First-principles data

Compound	Symmetry	Case	Theory	Substitutional energy [eV]
Zr₂Ir₃Ni₃	Pmmm, #47	Co_Ni (next to 6 Ir, 2 Ni and 4 Zr), 1 in every 12 substituted	PET-OMat-S (machine-learned potential)	0.38